Calculated properties

Q: What does DFT-PBEsol give for the L12 Fe3Pt(111) surface in #221 (4.2-Å-thick slab)?
A: The mean nearest-neighbour distance is 2.560 Å, the film thickness (nucleus to nucleus) is 2.108 Å and the smallest interatomic separation is 2.548 Å.

Task: estimate the DFT-PBE result for the K2PdCl6(111) surface in #225 (5.7-Å-thick slab).
Answer: surface energy σ 0.06 J m⁻²

Q: What does DFT-r2SCAN give for the L10 NiCu(110) surface (10.3-Å-thick slab)?
A: The theoretical band-gap energy is 0.00 eV.

Task: estimate the SCAN result for the NaLiSe(110) surface in #216 (4.6-Å-thick slab) (remark: doubtful: it includes the strain energy of another functional's geometry).
Answer: surface energy σ 0.32 J m⁻²

Task: estimate the DFT-PBEsol result for the PdNi3(110) surface in #47 (8.3-Å-thick slab).
Answer: net spin moment 0.60 μ_B/atom

Q: What does PBE+D3(BJ) give for a neutral Ti-on-S antisite defect (next to 3 Ti) in TiPtS4 in #164 (cell size N_atoms = 24)?
A: The density of states within about 0.4 eV of the Fermi energy is 0.565 states/eV per atom.

Q: What does DFT-PBE give for the (100) surface of Mg5SSe3Te in Imm2 (6.4 Å film)?
A: The conduction band minimum below the vacuum level is 3.35 eV.

Task: estimate the DFT-r2SCAN result for Ag6SbAsO8 in #195.
Answer: density of states within about 0.4 eV of the Fermi energy 0.331 states/eV per atom and formation energy referenced to the P-43n phases of Ag3AsO4 and Ag3SbO4 4.524 meV per atom

Q: What does DFT-PBEsol give for the YIrCoSi2(100) surface in #119 (9.9-Å-thick slab)?
A: The density of states within about 0.2 eV of the Fermi energy is 0.666 states/eV per atom.

Q: What does SCAN give for the (11-20) surface of Sc3AlN4 in R-3m (7.8 Å film) (remark: doubtful: it includes the strain energy of another functional's geometry)?
A: The surface energy σ is 2.94 J m⁻².

Task: estimate the PET-MAD-S 1.6 (machine-learned potential) result for a substitutional Si impurity in rhombohedral Sb in #166 (substituted fraction x = 1/32).
Answer: energy of substitution 0.80 eV

Task: estimate the DFT-PBEsol result for I substituting for Te (next to 1 Ag, 1 Al and 2 Cd) in AgCd2AlTe4 in Pmm2 (1 in 16).
Answer: density of states within about 0.4 eV of the Fermi energy 0.089 states/eV per atom

Task: estimate the DFT-PBE result for the (010) surface of TiSi2 in Immm (5.1 Å film).
Answer: work function 4.27 eV
In the lab, TiSi2 (Fddd) shows a work function of 3.95 eV.

Q: What does TPSS give for Mg6As2PBr3 in #155?
A: The heat of formation is -0.81 eV per atom.

Task: estimate the DFT-PBEsol result for a sheet of W2MoS6.
Answer: VBM depth below vacuum 5.82 eV

Q: What does LAK give for Cl at the O position in cubic BaSnO3 in #221 (substituted fraction x = 1/24) (remark: doubtful: it includes the strain energy of another functional's geometry)?
A: The energy of substitution is 4.07 eV.